At the LAK on r2SCAN geometries level, an In atom (bonded to 4 O; to 5 O without the defect; 3.42 Å from the defect) at an O vacancy holding two H (charge 0; as two H on metals; the missing O was bonded to 1 In, 1 Ga and 2 Zn; nearest metals Ga at 1.9 Å, Zn at 2.2 Å, In at 2.4 Å, Zn at 2.5 Å and Ga at 3.5 Å) in amorphous InGaZnO₄ cooled from the melt at 3 K/ps (remark: such values missed their lab check, which had only other elements; a learned potential made the glass) shows a quadrupole coupling C_Q of ¹¹⁵In of 178 MHz.